Within PBEsol, neutral V(In) in ordered ScIn₀.₅Ga₀.₅O₃ (R3, No. 146) (40-atom cell, from the pure elements) is found to have an E_f of 8.3 eV.
The (110) surface of In2Si2O7 (C2/m) (5.2 Å film) was studied in PBEsol, where its average nearest-neighbour interatomic distance equals 1.722 Å, its film thickness t from the outermost nuclear positions equals 4.194 Å and its minimum nearest-neighbour distance equals 1.637 Å.
Within HSE06@PBE, Cd₅MgS₅Se(101̄0) (P31m, No. 157) (18.6 Å film) is found to have a calculated smallest valence-to-conduction band gap at the same k-point of 2.509 eV.
WMo₂ intermetallic (Fmmm, No. 69) was studied in PBEsol, where its electronic DOS in a window of about ±0.2 eV centered on the Fermi energy equals 0.567 states/eV per atom and its mean magnitude of the group velocity on the Fermi surface equals 7.409 10⁵ m/s.
Within PBE, a slab cut parallel to the (110) plane of SrCaPBr (about 9 Å thick (on the ordered crystal's own axes), with Zn for the outermost Ca) is found to have an electronic DOS in a window of about ±0.2 eV centered on the Fermi energy of 0.507 states/eV per atom.
Within PBEsol, ScVNO(112̄0) (R3m, No. 160) (4.5 Å film) (remark: doubtful) is found to have an average nearest-neighbour interatomic distance of 1.975 Å, a film thickness t from the outermost nuclear positions of 3.111 Å and a minimum nearest-neighbour distance of 1.828 Å.
Within MACE-MPA-0 (machine-learned potential), the (112̄0) face of CrNbC₂ (chromium niobium carbide) (P6̄m2, No. 187) (4.4 Å film) is found to have a surface energy σ of 2.3 J/m^2.
Neutral Ge(Ga) (next to 9 Ga and 3 Ge) in Ga₃Ge₂ (gallium germanide) (R3̄m, No. 166) (35-atom cell) was studied in r2SCAN, where its electronic DOS in a window of about ±0.4 eV centered on the Fermi energy equals 0.420 states/eV per atom.
Neutral Hᵢ in B2 IrAl (Pm3̄m, No. 221) (32-atom cell) was studied in PBEsol (remark: doubtful), where its electronic DOS in a window of about ±0.4 eV centered on the Fermi energy equals 0.306 states/eV per atom.
Within PBE, D024 HfPd₃(0001) (P6₃/mmc, No. 194) (11.6 Å film) is found to have a surface energy σ of 1.6 J/m^2.
Within r2SCAN, N substituting for C (next to 2 Hf and 4 Ta) in HfTaC2 (P4/mmm) (6.25% N) is found to have an electronic DOS in a window of about ±0.4 eV centered on the Fermi energy of 0.230 states/eV per atom.
Mo substituting for Ti in L12 TiCo3 (Pm-3m) (1 in 8) was studied in SevenNet-0 (machine-learned potential), where its substitution energy E_sub equals 1.1 eV.